Compound  Symmetry  System  Theory  Remark  Result
an isolated pair of neutral C and Os atoms  -  lowest electronic state found, relative to the separate atoms  scalar-relativistic r2SCAN  not checked against measurements  interaction energy at a separation of 0.2 Å 7204.8 eV; interaction energy at a separation of 0.25 Å 4405.9 eV; interaction energy at a separation of 0.3 Å 2876.0 eV; interaction energy at a separation of 0.35 Å 1938.4 eV; interaction energy at a separation of 0.4 Å 1339.6 eV; interaction energy at a separation of 0.45 Å 950.9 eV
the aqueous equilibrium [MoOF4(HF)] ⇌ [MoOF5]⁻ + H⁺  -  -  LC-ωPBE-D3(BJ)/SMD//B3LYP-D4 with no outer waters and a literature proton hydration energy  the same calculation in ωB97M-V/SMD missed its lab check; the method's mean absolute error on like measurements is 4.1 log units  pKa value at 25 °C -11.0
D019 Al3Y  -  monocrystalline with (10-11) top facet, current flow along [-12-10], zero surface specularity  r2SCAN + a Boltzmann size-effect model  not checked against measurements; its bulk resistivity comes from a calculation that missed its lab check  thin-film resistivity at 295 K and 5 nm thickness 50.1 micro-ohm cm; thin-film resistivity at 295 K and 10 nm thickness 36.5 micro-ohm cm; thin-film resistivity at 295 K and 20 nm thickness 29.4 micro-ohm cm
aqueous conversion of [Co(C4H4O6)(H2O)3] (octahedral, quartet, ligand bound by 1 alcohol OH and 2 carboxyl O, protonated at alcohol O and coordinated alcohol O) to [Co(C4H4O6)(H2O)5] (octahedral, quartet, ligand bound by 1 carboxyl O, protonated at alcohol O ×2)  -  balanced by liquid water; ligand, in any protonation state: L-tartrate  ωB97M-V/SMD//B3LYP-D4 with 12 explicit outer waters and a learned potential's vibrations  not checked against measurements; unsure by about 10 kJ/mol  standard Gibbs energy change at 25 °C 8.0 kJ mol⁻¹
one N atom replacing one O atom in amorphous In-Ga-Zn oxide (In:Ga:Zn atomic ratio 1:2:1)  -  O site originally coordinated by three Zn at 1.93, 1.94 and 2.01 Å and one Ga at 2.02 Å  HISS  a learned potential made the glass; not checked against measurements, and a related check on crystals missed; a single hole may be bound too weakly; one site in one model  correlation energy U including structural relaxation 0.42 eV
the gas-phase ion-pair formation e⁻ + SiBr(OMe)3 → SiBr(OMe)2⁻ + OCH3⁺ (rearranged) + e⁻  -  -  ωB97M-V//ωB97X-D3(BJ)  not checked against measurements  reaction threshold energy from thermochemistry at 0 K 10.06 eV
bilayer of H-MoSTe (S-Mo-Te from the bottom) on MoSe2 sliding from AbA BcB to AbA CaC stacking  -  anion positions in capital letters, lowest plane first, strained to remove the lattice mismatch  r2SCAN+rVV10  not checked against measurements  lattice constant 3.325 Å; biaxial strain in the MoSe2 layer 0.69 %; biaxial strain of the H-MoSTe (S-Mo-Te from the bottom) layer -0.73 %; magnitude of the electrostatic potential step across a lone H-MoSTe layer on this lattice 1.536 V; change in the electrostatic potential step (top vacuum minus bottom vacuum) 133.9 mV; switchable P_2D (half the absolute change in vertical dipole per area) 0.593 pC/m
gaseous BCl(OtBu)⁻  -  singlet, in loosely held pieces, anion of: (tert-butoxo)chloroboron  ωB97X-D3(BJ)  -  d(B–Cl) 6.437 Å; d(B–O) 1.263 Å
bare Ir(111)  -  surface Ir atom (bonded to 9 Ir, and to Si of the adsorbate; 0.1 Å above the adsorbate-free surface's top heavy atom) beside intact adsorbed SiHCl3, coverage 0.98 per nm²  r2SCAN on r2SCAN+rVV10 geometries  partly dissociated, with a bond stretched by over 18%; at best metastable, as a reacted form is lower  initial-state Bader charge of Ir (no core hole) -0.53 e; q_Bader(Ir) with the core hole (hole charge included) -0.66 e
amorphous InGaZnO4  -  Ga atom (bonded to 4 O; 3.43 Å from the defect) at an O vacancy (charge +2; the missing O was bonded to 3 In and 1 Ga; nearest metals Ga at 2.1 Å, In at 2.3 Å, In at 2.4 Å, In at 2.5 Å and Zn at 3.1 Å)  DFT (r2SCAN)  not checked against measurements; a learned potential made the glass; includes a lasting rearrangement of the glass; without the cell's charged background, about 0.2 eV higher per unit of positive charge; with the core hole its sign may differ  Ga 1s binding energy shift in the initial-state approximation, relative to the Ga mean in the pristine film 0.12 eV; initial-state Ga 1s core-level shift (CLS) from the same atom's binding energy in the pristine structure 0.33 eV
amorphous SiBCN network in which 8% of the atoms are hydrogen (simulation cell Si28B24N54C8H10)  -  one HF molecule, one cell's bottleneck, ring composition 5 Si, 4 B, 1 C, 8 N, center 1.73 Å from the nearest unperturbed host atom, shortest guest–host distance 1.79 Å (F–H)  rev-vdW-DF2 on r2SCAN+rVV10 geometries  not checked against measurements; the glass is a bond-switching model; for the intact gas, which may also react with the glass  permeation energy barrier ΔE_perm (top of the easiest pathway through the glass, with the free gas as zero) -0.07 eV; percolation barrier for diffusion through the glass, measured from the deepest site 0.77 eV
rebonded SB step model of otherwise clean Si(001)-(2 × 1)  -  reaction Br* + H* → HBr(g) (recombinative desorption) at two neighbouring rebonded atoms at a step's foot (Si-Br and Ge-H), 4.73 nm² surface cell  RPBE//r2SCAN+rVV10  not checked against measurements; a structure isn't fully relaxed; the steps were kept buckled, though a level form with spins is lower in some methods  ΔE to the non-interacting products (reaction energy) 1.98 eV
amorphous indium zinc oxide (In:Zn = 2:1 in atomic ratio) with interstitial hydrogen  -  -  hybrid DFT (HSE06)  a learned potential made the glass; not checked against measurements; the RPA puts such levels lower in energy; some of its traps are shallow in r2SCAN, and may ionise in a larger cell  standard deviation among samples of the (+1/-1) adiabatic transition level, each charge's most stable site 0.12 eV
the reaction CHOH* → CH* + OH* on Ni-terminated δ-Ni2Si(100) (axes b < a < c)  -  -  harmonic transition-state theory on rev-vdW-DF2  this method missed its lab check on barriers  200 °C forward rate constant, log10(k/s⁻¹) 3.6; 300 °C forward rate constant, log10(k/s⁻¹) 5.3; 400 °C forward rate constant, log10(k/s⁻¹) 6.4; common logarithm of the rate constant of the back reaction in s⁻¹ per site, at 300 °C and unit coverages -0.9
a free-standing (101) film of 8 cation layers cut from polar orthorhombic (Pca21) HfO2  -  polar axis c, with 1 × (F⁻ added on the positive face and O replaced by F on the negative face) per 36 Å² cell  r2SCAN+rVV10  not checked against measurements; the k-mesh can miss a band edge  EA (bulk band edge, positive polar face) 2.17 eV; EA (bulk band edge, negative polar face) 2.77 eV
monoclinic ZrO2  P2_1/c  complex formed by C on the O site and Si on the Zr site (C_O–Si_Zr), q = -2, 4-fold coordinated O site, host O–Zr bond lengths 2.15–2.27 Å  DFT (r2SCAN)  such values missed their lab check  O 1s BE(defective) − BE(pristine), initial state only, single atom, higher-valued of 2 kinds of site at 3.2 Å from the defect centre -0.33 eV; initial-state O 1s core-level shift ΔEB with respect to the perfect crystal for the atom at 3.4 Å from the defect centre -0.35 eV; initial-state O 1s core-level shift ΔEB with respect to the perfect crystal for the atom at 3.7 Å from the defect centre -0.52 eV; initial-state O 1s core-level shift ΔEB with respect to the perfect crystal for the atom at 3.9 Å from the defect centre -0.39 eV; initial-state O 1s core-level shift ΔEB with respect to the perfect crystal for the atom at 5.0 Å from the defect centre -0.58 eV